Calculated properties

Calculations on Re<sub>2</sub>Mo<sub>3</sub>Ba<sub>3</sub>Tl<sub>2</sub>O<sub>20</sub> [I4<sub>1</sub>/a] with DFT-r2SCAN yield a compression modulus of 43 GPa.